Calculated properties

Calculations on ZrW2VSi4 (C2/m) with PET-OMat-S (machine-learned potential) yield a formation energy from the elements of -0.09 eV/atom.